First-principles data

[r2SCAN+rVV10] ordered Hg₀.₈Cd₀.₂Se in I4̄m2, tetragonal: density = 7.52 g/cm³, energy above competing phases = 21 meV/atom, cohesive energy = 2.09 eV/atom
[band alignment (HSE06, as a correction to r2SCAN+rVV10)] ordered AgGaTe₀.₅Se₁.₅ in C2, monoclinic, (001) facet: margin for making hydrogen at pH 7 by HSE06 = -0.36 eV, margin for making oxygen at pH 7 by HSE06 = 0.50 eV, limiting margin for splitting neutral water by HSE06 at the most stable face = -0.36 eV
[r²SCAN] In₂₇P₂₆N in F4̄3m, cubic: electronic permittivity by r2SCAN = 9.98
[r²SCAN] CuNi₂O₄ in I4₁/amd, tetragonal, (001) facet: surface energy = 1.0 J/m²
[r2SCANh] Bi2SiO5 in Cmc21: volume = 14 Å³ per atom
[r2SCAN+rVV10] Hg4SeS3 in P-43m: calculated band gap = 0.0 eV
[r²SCAN] Ba2FeZr3F20 in P1: calculated band gap = 1.2 eV
[r²SCAN] Li7Hg2 in P-3m1, (10-12) surface: adsorption energy of whole H2O in r2SCAN = -0.74 eV
[r²SCAN] TlThN in P4/nmm, tetragonal, (102) facet: work function = 3.1 eV
[optB88-vdW] TaIrTe₄ in Pmn2₁, orthorhombic, (001) facet: surface energy = 0.2 J/m²
[r2SCAN+U] Sr₄Mg₃BeCo₄(PO₄)₈ in P1, triclinic: shear modulus = 47 GPa, Young's modulus = 119 GPa
[r²SCAN] Ni₆AlSi in P4/mmm, tetragonal: formation energy = -0.4 eV per atom
[r2SCAN+rVV10] La₂Mg₅Zn₁₂ in R3̄m, rhombohedral: volume = 18 Å³ per atom
[r²SCAN] LiLaPd2 in Pmmn, neutral Pd vacancy, Pd-rich: formation energy = 1.3 eV
[r²SCAN] YZrO₃ in C2, monoclinic, (011) facet (remark: may be polar): surface energy = 1.0 J/m²
[HSE] Y2VO5 in Pnma: volume = 13 Å³ per atom
[r²SCAN] In32As32F in R3m, no spin: density = 6.69 g/cm³, cohesive energy = 2.80 eV/atom, states at Fermi level = 0.403 per eV per atom
[HSE] ordered Rb₀.₅K₀.₅Te in Pmc2₁, orthorhombic: calculated least direct gap = 1.68 eV, calculated band gap with spin-orbit coupling = 1.52 eV
[RPBE] LiNbO3-type LiTaO₃, (112̄0) facet (remark: on (11−20), next to O and Ta): barrier to splitting gaseous H2 in RPBE = 0.39 eV, transition-state energy for splitting H2 in RPBE = 0.39 eV
[r²SCAN] Ba₃Lu₂O₇ in I4/mmm, tetragonal: density = 7.24 g/cm³, energy above competing phases = 71 meV/atom, cohesive energy = 5.89 eV/atom, states at Fermi level = 0.33 per eV per atom
[r²SCAN] KNa₂GdBr₆ in R3, rhombohedral: formation energy = -2.0 eV per atom
[r²SCAN] Sr₃Pd₂P₃ in Cmcm, orthorhombic, (130) facet: work function = 3.1 eV
[r2SCAN+D4] TbBiSe3 in R3m, (11-20) surface: surface energy = 0.7 J/m²
[r²SCAN] Ca2Au3As in Cmce: shear modulus = 21 GPa, Young's modulus = 57 GPa